DFT results

r2SCAN+rVV10 with HSE06 band edges predicts that a tetragonal SnO$_2$(101)/zircon-type ZrSiO$_4$(110) heterostructure has an E$_v$(SnO$_2$) - E$_v$(ZrSiO$_4$) of 0.06 eV and an E$_c$(SnO$_2$) - E$_c$(ZrSiO$_4$) of -3.58 eV.
r2SCAN+rVV10 with HSE06 band edges predicts that a SiO$_2$(001) [P4$_1$2$_1$2]/tetragonal HfO$_2$(001) heterostructure has an E$_v$(SiO$_2$) - E$_v$(HfO$_2$) of -0.65 eV and an E$_c$(SiO$_2$) - E$_c$(HfO$_2$) of 0.60 eV.
r2SCAN+rVV10 with HSE06 band edges predicts that F-43m AlAs(110) on P41212 SiO2(100) has an E$_v$(AlAs) - E$_v$(SiO$_2$) of 2.65 eV and an E$_c$(AlAs) - E$_c$(SiO$_2$) of -2.92 eV.
r2SCAN+rVV10 with HSE06 band edges predicts that a tetragonal AlGaAs$_2$(100) [zincblende (110)]/rhombohedral BaTiO$_3$(11$\bar{2}$0) heterostructure has an E$_v$(AlGaAs$_2$) - E$_v$(BaTiO$_3$) of 3.49 eV and an E$_c$(AlGaAs$_2$) - E$_c$(BaTiO$_3$) of 1.57 eV.
r2SCAN+rVV10 with HSE06 band edges predicts that I-42d ZnSiAs2(100) on F-43m BeTe(100), fit 2 (remark: not checked against measurements) has an E$_v$(ZnSiAs$_2$) - E$_v$(BeTe) of -0.12 eV and an E$_c$(ZnSiAs$_2$) - E$_c$(BeTe) of -0.81 eV.
r2SCAN+rVV10 with HSE06 band edges gives Cmc21 Si2N2O(110) on Pca21 HfO2(100) an E$_v$(Si$_2$N$_2$O) - E$_v$(HfO$_2$) of 1.48 eV and an E$_c$(Si$_2$N$_2$O) - E$_c$(HfO$_2$) of 2.09 eV.
r2SCAN+rVV10 gives P-4m2 InGaAs2(001) [zincblende (100)] on F-43m InAs(100), fit 4 (remark: not checked against measurements) an E$_v$(InGaAs$_2$) - E$_v$(InAs) of 0.11 eV and an E$_c$(InGaAs$_2$) - E$_c$(InAs) of 0.31 eV.
r2SCAN+rVV10 with HSE06 band edges gives an orthorhombic SrCaSn(100)/cubic ZnS(110) heterostructure an E$_v$(SrCaSn) - E$_v$(ZnS) of 2.32 eV and an E$_c$(SrCaSn) - E$_c$(ZnS) of -0.46 eV.